| formula | space group | case | theory | result |
|---|---|---|---|---|
| yttrium scandium indium nitride (YScIn2N4) | R-3m | - | PBEsol | lattice parameter a 3.327 Å; lattice constant c 31.51 Å; calculated density 6.919 g/cm³; average nearest-neighbor distance 2.315 Å; shortest bond length from Sc to its first coordination sphere 2.269 Å; largest Sc–ligand distance in the first coordination shell 2.269 Å |
| beryllium mercury zinc sulfide (Be3Hg2ZnS6) | P3m1 | (0001) plane strained biaxially by -1.2% | r²SCAN | lattice parameter a 3.647 Å; lattice constant c 19.14 Å; calculated density 5.167 g/cm³; average nearest-neighbor distance 2.209 Å; shortest bond length from Hg to its first coordination sphere 2.439 Å; largest Hg–ligand distance in the first coordination shell 2.522 Å |
| magnesium zirconium titanium nitride (Mg3Zr2TiN6) | C2/m | - | r²SCAN | lattice parameter a 5.454 Å; b lattice parameter 9.455 Å; lattice constant c 5.395 Å; calculated density 4.907 g/cm³; average nearest-neighbor distance 2.163 Å; β angle of the conventional unit cell 109.6 degrees |
| Y-Ni-Au-Zn compound YNiAuZn | R3m | (0001) plane strained biaxially by +0.75% | r²SCAN | lattice parameter a 4.309 Å; lattice constant c 13.74 Å; calculated density 9.245 g/cm³; average nearest-neighbor distance 2.618 Å; shortest bond length from Ni to its first coordination sphere 2.496 Å; largest Ni–ligand distance in the first coordination shell 3.048 Å |